Relaxed structures from a DFT study of K on Ga's site in Ga7AlAs8 (F-43m)

They can include metastable forms and reference structures, such as a clean host or a free molecule. Learned potentials proposed many of the starting structures, and made any amorphous part.

A periodic cell (Al8As64Ga55K), relaxed in r2SCAN:
128
Lattice="-11.3396 0 11.3396 0 11.3396 11.3396 -11.3396 11.3396 0" pbc="T T T"
Ga -5.673 5.664 0.025
Ga -8.518 8.508 0.019
As -7.096 7.087 1.431
As -4.255 4.266 1.465
As -9.919 9.93 1.457
Ga -11.354 8.508 2.847
Ga -5.681 2.829 2.852
Ga -2.794 5.637 2.944
Ga -8.51 5.669 2.854
Ga -8.543 11.385 2.936
As -1.333 4.17 4.181
As -7.078 9.917 4.244
As -9.986 12.823 4.222
As -4.276 1.447 4.318
As -7.092 4.255 4.273
As -9.928 7.095 4.269
As -4.264 7.095 4.252
As -12.743 9.903 4.318
Ga -2.769 2.907 5.648
Ga -0.063 5.605 5.644
Ga -8.509 2.834 5.686
Ga -11.343 5.674 5.686
Al -5.661 5.675 5.675
Ga -14.182 8.491 5.714
Ga -8.501 8.522 5.673
Ga -2.838 8.496 5.669
Ga -17.028 11.344 5.711
Ga -5.682 11.341 5.669
Al -11.292 11.396 5.659
Ga -8.562 14.132 5.658
As -7.107 1.419 7.124
As -9.926 4.255 7.108
As -4.233 4.259 7.071
As -12.759 7.075 7.123
As -7.081 7.097 7.079
As -1.42 7.065 7.068
As -15.597 9.927 7.117
As -9.917 9.947 7.075
As -4.259 9.921 7.077
As -12.757 12.765 7.083
As -7.105 12.759 7.074
As -9.926 15.599 7.087
Ga -11.344 2.84 8.531
Ga -8.495 5.686 8.497
Ga -17.013 8.51 8.536
Ga -5.673 8.511 8.508
Ga -11.345 8.556 8.473
Ga -8.508 11.348 8.508
Ga -2.845 11.336 8.491
Ga -14.164 11.359 8.512
Ga -16.959 14.172 8.469
Ga -11.342 14.179 8.498
Ga -14.172 17.006 8.505
Ga -8.514 17.008 8.512
Ga -11.33 19.794 8.465
Ga -14.166 5.666 8.567
Ga -19.859 11.351 8.565
As -1.436 9.846 9.849
As -7.015 4.269 9.856
As -4.252 7.087 9.922
As -9.91 7.159 9.864
As -12.757 9.932 9.933
As -7.09 9.93 9.924
As -4.327 12.746 9.857
As -15.593 12.759 9.933
As -9.924 12.765 9.928
As -12.755 15.595 9.929
As -7.092 15.598 9.931
As -9.925 18.426 9.932
As -9.944 1.445 9.991
As -12.737 4.238 9.999
As -15.593 7.095 9.961
As -18.428 9.93 9.96
Al -11.319 5.795 11.312
Ga -8.504 8.524 11.348
Ga -11.336 11.347 11.348
Al -5.682 11.34 11.347
Ga -19.724 14.208 11.309
Ga -14.173 14.18 11.344
Ga -8.506 14.176 11.349
Ga -2.962 14.165 11.306
Ga -16.999 17.014 11.348
Al -11.342 17.008 11.345
Ga -14.18 19.832 11.349
Ga -11.364 22.555 11.293
Ga -14.162 8.512 11.37
Al -17.008 11.355 11.364
As -9.43 4.761 12.41
As -1.952 12.232 12.385
As -12.764 7.087 12.8
As -7.055 7.126 12.761
As -15.587 9.936 12.771
As -9.922 9.931 12.772
As -4.289 9.89 12.762
As -18.43 12.753 12.794
As -12.756 12.763 12.768
As -7.088 12.756 12.767
As -15.589 15.597 12.771
As -9.923 15.598 12.766
As -12.757 18.423 12.767
K -11.325 2.778 13.176
Ga -17.005 8.507 14.175
Ga -11.333 8.511 14.192
Ga -14.169 11.346 14.194
Ga -8.501 11.342 14.192
Ga -17.012 14.188 14.19
Ga -11.334 14.177 14.184
Ga -14.178 17.017 14.192
Ga -17.009 19.843 14.215
Ga -19.754 17.105 14.322
Ga -14.268 22.597 14.333
As -12.753 9.93 15.613
As -7.088 9.927 15.618
As -15.591 12.766 15.61
As -9.924 12.757 15.608
As -12.755 15.596 15.605
As -15.594 18.428 15.62
As -9.944 7.109 15.655
As -18.405 15.582 15.658
Al -11.335 11.342 17.028
Ga -14.172 14.183 17.029
Al -16.994 17.017 17.052
Ga -19.845 19.862 17.05
As -12.751 12.762 18.443
As -9.921 9.942 18.461
As -15.574 15.604 18.459
As -18.423 18.434 18.453
Ga -17.054 14.193 19.807

A periodic cell (Al8As64Ga55K, charge -1, atomic moments summing to 0.6 μB), relaxed in r2SCAN:
128
Lattice="-11.3396 0 11.3396 0 11.3396 11.3396 -11.3396 11.3396 0" pbc="T T T"
As -4.254 4.298 1.444
As -7.088 7.109 1.417
As -9.929 9.962 1.425
Ga -5.669 2.844 2.828
Ga -8.502 5.684 2.833
Ga -11.344 8.523 2.834
K -11.317 13.264 2.786
Ga -2.773 5.649 2.906
As -1.348 4.199 4.184
As -7.018 9.864 4.245
As -12.746 9.969 4.247
As -4.247 1.454 4.269
As -7.083 4.267 4.253
As -9.922 7.105 4.253
As -4.23 7.071 4.26
As -9.442 12.343 4.742
Ga -2.799 2.944 5.641
Ga -0.064 5.645 5.612
Ga -5.668 0.014 5.66
Ga -8.502 2.845 5.667
Ga -11.34 5.684 5.673
Al -5.663 5.679 5.676
Ga -14.166 8.533 5.665
Ga -8.501 8.52 5.68
Al -11.325 11.3 5.771
As -7.086 1.422 7.086
As -9.921 4.263 7.089
As -4.267 4.254 7.096
As -12.755 7.109 7.086
As -7.086 7.092 7.087
As -1.42 7.074 7.062
As -15.59 9.942 7.088
As -4.255 9.937 7.085
As -12.768 12.791 7.075
As -7.058 12.795 7.115
As -9.943 15.636 7.085
As -9.933 9.866 7.157
Ga -8.513 0.014 8.506
Ga -11.349 2.844 8.507
Ga -14.169 5.689 8.499
Ga -8.498 5.68 8.514
Ga -2.841 5.676 8.493
Ga -17.009 8.518 8.505
Ga -5.672 8.516 8.505
Ga -14.159 11.358 8.503
Ga -8.5 11.352 8.496
Ga -17.003 14.178 8.505
Ga -11.335 14.187 8.497
Ga -11.328 8.466 8.557
As -1.419 9.859 9.847
As -9.909 1.453 9.929
As -12.735 4.297 9.921
As -7.073 4.25 9.908
As -15.59 7.102 9.925
As -4.255 7.09 9.92
As -18.424 9.944 9.922
As -12.756 9.922 9.927
As -7.085 9.939 9.922
As -15.59 12.757 9.927
As -9.92 12.769 9.921
As -4.284 12.785 9.892
As -12.756 15.608 9.919
As -7.081 15.614 9.919
As -9.919 18.447 9.926
As -9.917 7.07 9.95
Ga -17.013 5.689 11.346
Ga -5.678 5.677 11.334
Ga -19.846 8.533 11.342
Ga -8.499 8.511 11.336
Ga -2.844 8.51 11.334
Ga -11.336 11.344 11.337
Al -5.666 11.352 11.334
Ga -14.171 14.186 11.335
Ga -8.499 14.19 11.333
Al -11.338 17.025 11.333
Ga -8.536 2.943 11.374
Al -11.279 5.651 11.392
Ga -14.161 8.505 11.357
Al -17.011 11.356 11.352
As -1.918 12.337 12.258
As -18.433 12.793 12.74
As -7.084 12.765 12.75
As -9.973 4.229 12.807
As -12.751 7.075 12.761
As -7.105 7.077 12.753
As -15.591 9.926 12.757
As -9.921 9.928 12.759
As -4.325 9.863 12.758
As -12.754 12.766 12.757
As -15.589 15.606 12.755
As -9.922 15.608 12.752
As -12.755 18.442 12.751
Ga -8.557 5.653 14.113
Ga -16.956 8.468 14.181
Ga -11.341 8.497 14.174
Ga -5.714 8.465 14.176
Ga -19.741 11.305 14.185
Ga -14.176 11.344 14.176
Ga -8.501 11.347 14.171
Ga -2.947 11.284 14.181
Ga -17.016 14.19 14.179
Ga -11.334 14.186 14.173
Ga -14.176 17.027 14.175
As -9.927 7.078 15.589
As -12.755 9.93 15.591
As -7.089 9.923 15.592
As -15.592 12.771 15.593
As -9.924 12.762 15.594
As -18.423 15.641 15.569
As -12.757 15.604 15.592
As -15.587 18.445 15.6
Ga -14.177 8.511 17.01
Ga -8.516 8.503 17
Al -11.342 11.343 17.01
Ga -17.018 11.356 17.013
Ga -14.181 14.191 17.015
Al -17.006 17.027 17.006
Ga -19.783 14.265 17.061
As -9.921 9.928 18.422
As -12.758 12.766 18.422
As -15.595 15.616 18.43
As -18.424 18.44 18.425
Ga -11.336 8.466 19.791
Ga -14.181 11.354 19.841
Ga -17.007 14.193 19.841
Ga -19.849 17.027 19.845
Ga -11.338 11.28 22.564
Ga -14.249 14.279 22.606

A periodic cell (Al8As64Ga55K, charge -2), relaxed in r2SCAN:
128
Lattice="-11.3396 0 11.3396 0 11.3396 11.3396 -11.3396 11.3396 0" pbc="T T T"
Ga -5.655 5.67 0.016
Ga -8.507 8.523 0.015
As -4.227 4.278 1.447
As -7.084 7.093 1.42
As -9.905 9.953 1.44
K -0.526 2.273 2.362
Ga -5.652 2.84 2.84
Ga -8.501 5.676 2.842
Ga -11.342 8.53 2.835
Ga -2.801 5.678 2.932
Ga -8.5 11.379 2.921
As -4.225 1.447 4.278
As -7.076 4.263 4.26
As -1.395 4.278 4.286
As -9.921 7.101 4.254
As -4.271 7.111 4.259
As -7.071 9.911 4.251
As -12.734 9.955 4.273
As -9.873 12.76 4.309
Ga -5.656 0.018 5.667
Ga -8.501 2.847 5.674
Ga -2.804 2.932 5.683
Ga -11.331 5.679 5.676
Al -5.669 5.689 5.681
Ga -0.032 5.666 5.663
Ga -14.157 8.522 5.668
Ga -8.503 8.521 5.681
Ga -2.839 8.508 5.677
Ga -5.679 11.345 5.674
Al -11.26 11.38 5.678
Ga -8.509 14.158 5.664
As -7.089 1.42 7.09
As -9.921 4.257 7.1
As -4.279 4.261 7.108
As -12.756 7.089 7.093
As -7.093 7.094 7.091
As -1.423 7.072 7.076
As -15.585 9.932 7.092
As -9.933 9.915 7.104
As -4.257 9.93 7.089
As -12.749 12.774 7.078
As -7.105 12.764 7.074
As -9.915 15.608 7.084
Ga -8.51 0.01 8.52
Ga -11.342 2.835 8.528
Ga -14.162 5.664 8.521
Ga -8.5 5.681 8.519
Ga -2.843 5.673 8.507
Ga -17.006 8.512 8.513
Ga -11.332 8.507 8.514
Ga -5.675 8.512 8.511
Ga -8.5 11.337 8.501
Ga -2.847 11.343 8.519
Ga -14.155 11.359 8.5
Ga -17.007 14.178 8.512
Ga -11.332 14.188 8.495
Ga -8.508 17.016 8.512
As -1.394 9.841 9.838
As -4.342 12.8 9.832
As -9.902 1.439 9.95
As -7.073 4.25 9.913
As -15.582 7.094 9.933
As -9.927 7.103 9.918
As -4.257 7.089 9.928
As -18.418 9.937 9.936
As -12.753 9.929 9.931
As -7.082 9.933 9.934
As -15.584 12.762 9.93
As -9.915 12.766 9.922
As -12.749 15.604 9.926
As -7.084 15.607 9.924
As -9.915 18.436 9.926
As -12.732 4.274 9.953
Ga -5.678 5.673 11.341
Ga -8.499 8.502 11.339
Ga -2.848 8.521 11.337
Ga -11.326 11.347 11.344
Al -5.642 11.345 11.334
Ga -14.17 14.19 11.344
Ga -8.492 14.18 11.343
Al -11.339 17.029 11.341
Ga -8.512 2.919 11.38
Al -11.262 5.672 11.379
Ga -14.154 8.501 11.363
Al -17.012 11.366 11.359
As -2.19 11.999 11.994
As -9.919 4.263 12.775
As -12.746 7.074 12.775
As -7.115 7.058 12.764
As -4.356 9.829 12.79
As -15.588 9.934 12.756
As -9.916 9.923 12.765
As -18.439 12.769 12.765
As -12.753 12.763 12.762
As -7.069 12.759 12.758
As -15.595 15.599 12.765
As -9.92 15.604 12.753
As -12.757 18.443 12.757
Ga -8.537 5.638 14.146
Ga -17.001 8.514 14.18
Ga -11.333 8.496 14.186
Ga -14.172 11.343 14.188
Ga -8.491 11.343 14.176
Ga -2.925 11.257 14.182
Ga -17.028 14.185 14.184
Ga -11.331 14.184 14.178
Ga -14.173 17.022 14.175
Ga -17.073 19.779 14.19
As -9.915 7.08 15.603
As -12.75 9.927 15.602
As -7.086 9.921 15.605
As -15.595 12.766 15.598
As -9.916 12.761 15.596
As -18.429 15.609 15.605
As -12.754 15.6 15.598
As -15.586 18.429 15.606
Ga -8.509 8.511 17.013
Al -11.339 11.35 17.017
Ga -14.175 14.18 17.02
Al -17.008 17.02 17.009
As -9.921 9.928 18.425
As -12.757 12.761 18.438
As -15.593 15.612 18.421
As -18.423 18.436 18.434
Ga -11.333 8.457 19.789
Ga -17.06 14.195 19.785
Ga -11.336 11.268 22.605
Ga -14.251 14.193 22.607

A periodic cell (Al8As64Ga55K, charge -2), relaxed in r2SCAN:
128
Lattice="-11.3396 0 11.3396 0 11.3396 11.3396 -11.3396 11.3396 0" pbc="T T T"
As -1.373 1.378 1.388
As -4.22 4.218 1.393
As -7.077 7.081 1.404
As -9.907 9.919 1.396
Ga -5.649 2.834 2.833
Ga -8.487 5.664 2.832
Ga -11.328 8.517 2.822
Ga -8.512 11.346 2.85
K -0.559 3.309 3.412
As -4.218 1.393 4.218
As -9.911 7.087 4.241
As -4.345 7.184 4.204
As -12.741 9.933 4.239
As -7.108 9.938 4.246
As -9.888 12.704 4.229
As -7.061 4.257 4.256
As -2.198 5.03 5.024
Ga -5.65 0.004 5.649
Ga -14.151 8.509 5.647
Al -11.256 11.335 5.634
Ga -8.506 14.084 5.621
Ga -8.486 2.837 5.665
Ga -11.323 5.667 5.662
Al -5.638 5.685 5.672
Ga -8.5 8.508 5.675
Ga -2.845 8.492 5.668
Ga -5.676 11.336 5.667
Ga -2.925 2.83 5.755
As -7.08 1.406 7.084
As -9.913 4.244 7.085
As -12.751 7.077 7.079
As -7.083 7.079 7.082
As -15.581 9.916 7.075
As -9.931 9.901 7.096
As -4.255 9.92 7.082
As -12.732 12.739 7.056
As -7.071 12.758 7.093
As -9.905 15.563 7.053
As -4.359 4.217 7.187
As -1.388 7.176 7.172
Ga -11.329 2.824 8.516
Ga -14.15 5.642 8.506
Ga -8.499 5.67 8.51
Ga -2.846 5.676 8.489
Ga -11.332 8.494 8.505
Ga -5.673 8.503 8.502
Ga -14.157 11.341 8.488
Ga -8.496 11.327 8.486
Ga -2.838 11.333 8.504
Ga -11.341 14.177 8.483
Ga -17.078 14.163 8.58
As -9.91 1.401 9.923
As -12.738 4.237 9.937
As -15.578 7.074 9.912
As -9.924 7.09 9.908
As -4.256 7.082 9.921
As -18.414 9.917 9.914
As -12.754 9.917 9.921
As -7.087 9.923 9.922
As -1.421 9.931 9.936
As -15.585 12.745 9.919
As -9.917 12.753 9.905
As -4.265 12.752 9.901
As -12.754 15.597 9.91
As -7.08 15.59 9.913
As -9.912 18.419 9.911
As -7.124 4.244 9.961
Al -11.261 5.634 11.346
Ga -16.989 5.652 11.339
Ga -5.678 5.671 11.338
Ga -14.161 8.489 11.344
Ga -8.495 8.489 11.329
Ga -2.843 8.505 11.337
Al -17.005 11.345 11.333
Ga -11.327 11.336 11.332
Al -5.665 11.336 11.328
Ga -0.023 11.338 11.335
Ga -2.788 14.075 11.334
Ga -14.17 14.177 11.326
Ga -8.498 14.168 11.33
Al -11.336 17.012 11.326
Ga -8.549 2.86 11.379
As -12.732 7.06 12.738
As -15.59 9.928 12.735
As -4.276 9.902 12.749
As -18.432 12.745 12.741
As -12.752 12.753 12.749
As -15.594 15.584 12.749
As -9.916 15.595 12.744
As -12.749 18.427 12.748
As -9.942 4.215 12.759
As -7.075 7.091 12.762
As -9.918 9.908 12.751
As -7.077 12.755 12.751
Ga -8.519 5.619 14.088
Ga -2.795 11.326 14.074
Ga -14.251 5.743 14.158
Ga -11.342 8.486 14.177
Ga -17.06 8.572 14.155
Ga -14.171 11.328 14.17
Ga -8.499 11.335 14.162
Ga -17.028 14.165 14.164
Ga -11.329 14.171 14.165
Ga -14.168 17.005 14.158
Ga -17.007 19.835 14.17
As -9.904 7.057 15.564
As -12.751 9.916 15.593
As -7.086 9.918 15.59
As -15.593 12.75 15.58
As -9.912 12.754 15.587
As -18.438 15.582 15.58
As -12.75 15.587 15.586
As -15.582 18.417 15.587
Ga -8.512 8.489 16.995
Al -11.336 11.339 17.003
Ga -14.171 14.161 17.003
Al -17.013 16.992 16.985
Ga -22.671 17.085 17.082
As -9.916 9.925 18.417
As -12.75 12.75 18.425
As -15.586 15.591 18.411
As -18.419 18.416 18.412
Ga -8.5 11.335 19.834
Ga -16.999 14.166 19.832
Ga -19.846 16.993 19.823
Ga -17.003 19.836 19.836
Ga -11.329 8.562 19.891
Ga -19.838 19.832 22.67

A periodic cell (Al4As32Ga27K, charge -2), relaxed in r2SCAN with forces of up to 0.14 eV/Å left:
64
Lattice="0 11.3396 0 -11.3396 0 0 0 0 11.3396" pbc="T T T"
Al -5.711 0.004 0.009
Ga -8.583 2.924 0.009
Al -0.019 5.626 0.047
Ga -8.549 8.516 0
As -1.486 1.463 1.314
As -7.132 1.443 1.396
As -4.293 4.278 1.397
As -7.114 7.106 1.416
As -1.451 7.111 1.403
As -4.307 9.907 1.41
As -9.989 9.969 1.372
As -10.016 4.227 1.456
Ga -2.861 0.053 2.721
Ga -5.705 2.849 2.828
Ga -8.581 5.675 2.756
Ga -2.864 5.69 2.842
Ga -5.639 8.434 2.834
Ga -0.019 8.529 2.826
Ga -8.464 11.268 2.812
K -10.985 2.181 3.43
As -4.264 1.442 4.23
As -7.133 4.283 4.23
As -1.456 4.331 4.212
As -9.945 7.112 4.247
As -7.023 9.842 4.212
As -1.437 9.983 4.22
As -4.256 7.074 4.277
As -9.167 0.648 5.027
Ga -5.715 0.039 5.643
Ga -2.856 2.946 5.622
Ga -0.116 5.73 5.635
Ga -2.85 8.555 5.649
Ga -8.482 2.869 5.733
Al -5.705 5.663 5.669
Ga -8.51 8.512 5.669
Al 0 11.214 5.801
As -1.435 1.451 7.037
As -9.99 4.307 7.051
As -4.303 4.263 7.106
As -7.105 7.083 7.092
As -1.463 7.139 7.103
As -4.293 9.953 7.059
As -7.037 1.473 7.164
As -9.947 9.801 7.214
Ga -8.513 0.01 8.502
Ga -2.849 0.017 8.459
Ga -0.018 2.849 8.488
Ga -8.543 5.673 8.5
Ga -2.87 5.685 8.484
Ga -5.685 8.518 8.497
Ga -5.648 2.841 8.571
Ga -0.02 8.425 8.586
As -9.945 1.432 9.908
As -4.27 1.39 9.925
As -7.113 4.258 9.912
As -1.455 4.271 9.902
As -4.286 7.093 9.921
As -7.111 9.922 9.929
As -1.462 9.906 9.876
As -9.954 7.031 9.981
Ga -0.119 0.04 11.282
Ga -2.89 2.833 11.301
Ga -5.727 5.686 11.331
Ga -2.871 8.527 11.33

A periodic cell (Al8As64Ga55K, charge -2), relaxed in r2SCAN:
128
Lattice="-11.3396 0 11.3396 0 11.3396 11.3396 -11.3396 11.3396 0" pbc="T T T"
Ga -2.819 2.802 0.02
As -1.433 1.444 1.42
As -4.253 4.263 1.405
As -7.095 7.094 1.404
As -9.951 9.951 1.389
Ga -5.666 2.845 2.827
Ga -11.349 8.536 2.832
Ga -5.628 8.459 2.829
Ga -2.842 5.667 2.864
K -10.741 13.795 3.296
As -4.248 1.425 4.24
As -7.095 4.264 4.246
As -1.474 4.272 4.232
As -9.932 7.104 4.247
As -7.017 9.849 4.22
As -12.785 9.957 4.231
As -4.252 7.078 4.252
As -9.208 12.03 4.976
Ga -2.863 2.927 5.64
Ga -0.11 5.672 5.629
Ga -8.512 2.845 5.665
Ga -11.351 5.687 5.668
Al -5.685 5.687 5.669
Ga -8.513 8.53 5.672
Ga -2.849 8.507 5.669
Al -11.356 11.281 5.73
Ga -5.693 11.341 5.67
As -12.793 12.784 7.047
As -9.958 15.614 7.049
As -7.098 1.417 7.082
As -9.935 4.26 7.084
As -4.293 4.265 7.096
As -12.775 7.093 7.088
As -7.104 7.097 7.081
As -1.429 7.11 7.101
As -15.603 9.929 7.074
As -4.264 9.93 7.082
As -9.971 9.857 7.153
As -7.014 12.783 7.169
Ga -11.354 2.844 8.516
Ga -5.673 2.838 8.496
Ga -8.51 5.678 8.504
Ga -2.85 5.675 8.495
Ga -11.348 8.465 8.546
Ga -5.683 8.511 8.502
Ga -0.01 8.51 8.499
Ga -8.512 11.333 8.487
Ga -2.847 11.341 8.507
Ga -14.177 11.356 8.485
Ga -11.353 14.175 8.473
Ga -8.53 17.003 8.483
Ga -5.624 14.176 8.557
As -9.943 1.421 9.931
As -12.775 4.262 9.926
As -7.07 4.255 9.889
As -15.607 7.09 9.91
As -9.929 7.086 9.923
As -4.261 7.091 9.919
As -18.438 9.931 9.916
As -12.776 9.919 9.913
As -7.095 9.932 9.923
As -1.423 9.911 9.903
As -15.601 12.755 9.918
As -9.936 12.76 9.905
As -4.238 12.76 9.943
As -12.761 15.597 9.912
As -7.095 15.602 9.912
As -9.927 18.429 9.913
Ga -8.536 2.921 11.308
Al -11.333 5.693 11.318
Ga -5.683 5.679 11.331
Ga -14.187 8.512 11.337
Ga -8.507 8.503 11.332
Ga -2.85 8.517 11.334
Ga -11.352 11.339 11.323
Al -5.677 11.348 11.333
Al -17.034 11.359 11.338
Ga -0.102 11.378 11.341
Ga -14.184 14.182 11.33
Ga -8.516 14.181 11.325
Al -11.353 17.024 11.33
Ga -5.682 17.01 11.337
Ga -8.527 19.861 11.336
As -9.919 4.338 12.642
As -12.782 7.084 12.744
As -15.615 9.924 12.739
As -9.936 9.921 12.747
As -4.284 9.916 12.75
As -18.466 12.786 12.724
As -7.098 12.766 12.749
As -9.936 15.602 12.745
As -7.073 7.111 12.757
As -12.769 12.757 12.751
As -15.607 15.594 12.753
As -12.765 18.44 12.753
Ga -8.546 5.673 14.075
Ga -2.847 11.372 14.084
Ga -11.358 8.49 14.163
Ga -5.672 8.509 14.168
Ga -19.779 11.27 14.161
Ga -14.195 11.332 14.166
Ga -8.513 11.34 14.163
Ga -17.042 14.174 14.169
Ga -11.348 14.18 14.167
Ga -14.186 17.018 14.167
Ga -8.514 17.022 14.167
As -9.947 7.063 15.574
As -12.767 9.924 15.587
As -7.099 9.92 15.588
As -15.61 12.759 15.584
As -9.931 12.759 15.587
As -18.465 15.614 15.563
As -12.767 15.596 15.589
As -15.603 18.426 15.593
Ga -8.535 8.491 16.985
Al -11.355 11.346 17.005
Ga -5.674 11.356 16.988
Ga -14.195 14.179 17.01
Al -17.036 17.006 16.989
Ga -14.175 19.859 16.99
Ga -19.772 14.181 17.085
As -9.936 9.924 18.413
As -12.77 12.762 18.424
As -15.615 15.601 18.42
As -18.444 18.426 18.413
Ga -8.532 11.35 19.844
Ga -14.184 17.002 19.833
Ga -17.024 19.849 19.832

A periodic cell (Al8As64Ga55K), relaxed in r2SCAN:
128
Lattice="-11.3396 0 11.3396 0 11.3396 11.3396 -11.3396 11.3396 0" pbc="T T T"
As -4.169 4.226 1.441
As -7.047 7.063 1.414
As -9.839 9.886 1.447
Ga -5.635 2.831 2.84
K -1.08 2.825 2.837
Ga -8.483 5.66 2.83
Ga -11.321 8.498 2.829
Ga -8.531 11.416 2.9
As -4.153 1.441 4.227
As -9.898 7.081 4.247
As -10 12.837 4.168
As -7.06 4.245 4.251
As -4.329 7.167 4.26
As -12.711 9.923 4.261
As -7.105 9.947 4.251
As -1.733 4.787 4.782
Al -11.242 11.386 5.628
Ga -8.533 14.107 5.591
Ga -8.485 2.83 5.666
Ga -11.315 5.664 5.667
Al -5.684 5.685 5.677
Ga -14.148 8.498 5.659
Ga -8.503 8.519 5.673
Ga -16.939 11.352 5.657
Ga -14.206 14.211 5.816
As -7.049 1.41 7.066
As -9.901 4.245 7.088
As -12.738 7.077 7.082
As -7.094 7.094 7.091
As -1.44 7.105 7.108
As -15.554 9.92 7.087
As -9.933 9.921 7.085
As -4.255 9.928 7.085
As -12.712 12.753 7.093
As -7.107 12.76 7.06
As -9.846 15.565 7.124
As -4.339 4.262 7.166
Ga -11.32 2.821 8.504
Ga -14.147 5.65 8.501
Ga -8.5 5.675 8.517
Ga -16.977 8.503 8.509
Ga -11.328 8.505 8.503
Ga -5.67 8.506 8.505
Ga -19.795 11.329 8.483
Ga -14.15 11.348 8.51
Ga -8.5 11.333 8.487
Ga -11.322 14.184 8.518
Ga -14.181 16.994 8.527
Ga -17.055 14.16 8.565
As -4.331 12.752 9.838
As -9.834 1.442 9.895
As -12.709 4.256 9.928
As -15.548 7.083 9.923
As -9.927 7.092 9.915
As -4.251 7.088 9.925
As -18.389 9.922 9.923
As -12.737 9.927 9.931
As -7.09 9.921 9.918
As -1.428 9.913 9.916
As -15.581 12.755 9.931
As -9.897 12.759 9.926
As -12.741 15.595 9.932
As -7.05 15.597 9.942
As -9.9 18.427 9.925
As -7.106 4.259 9.954
Ga -19.792 8.485 11.332
Ga -8.497 8.49 11.332
Ga -22.471 11.257 11.26
Ga -11.316 11.344 11.346
Al -5.678 11.336 11.328
Ga -14.166 14.177 11.344
Ga -8.483 14.179 11.346
Ga -17.003 17.007 11.345
Al -11.324 17.017 11.339
Ga -8.533 2.908 11.418
Al -11.24 5.634 11.381
Ga -16.94 5.658 11.351
Ga -14.149 8.509 11.354
Al -17.007 11.36 11.353
Ga -14.18 19.829 11.354
As -1.754 12.215 12.213
As -4.345 9.839 12.748
As -10.013 4.167 12.841
As -12.712 7.088 12.755
As -7.109 7.052 12.754
As -15.584 9.936 12.75
As -9.901 9.92 12.762
As -18.434 12.764 12.761
As -12.743 12.757 12.757
As -7.062 12.761 12.764
As -15.585 15.589 12.76
As -9.911 15.594 12.752
As -12.744 18.423 12.757
Ga -8.535 5.588 14.102
Ga -14.206 22.525 14.132
Ga -14.207 5.805 14.203
Ga -11.323 8.512 14.189
Ga -17.047 8.564 14.157
Ga -14.166 11.343 14.177
Ga -8.485 11.341 14.178
Ga -17.019 14.177 14.175
Ga -11.325 14.176 14.174
Ga -14.166 17.006 14.172
Ga -17.057 19.782 14.186
As -9.841 7.118 15.568
As -12.74 9.932 15.597
As -7.052 9.94 15.599
As -15.586 12.76 15.587
As -9.906 12.756 15.59
As -18.433 15.59 15.59
As -12.743 15.592 15.592
As -15.582 18.417 15.594
Ga -14.178 8.528 16.999
Ga -17.01 11.348 17.002
Al -11.323 11.345 17.011
Ga -14.166 14.172 17.004
Al -17.006 16.999 16.994
Ga -19.8 19.869 17.023
Ga -22.472 17.097 17.099
As -9.908 9.925 18.427
As -12.742 12.757 18.422
As -15.584 15.597 18.412
As -18.394 18.431 18.429
Ga -14.175 11.35 19.827
Ga -17.049 14.189 19.784
Ga -22.651 19.842 19.845
Ga -19.796 17.022 19.865
Ga -14.205 14.138 22.538
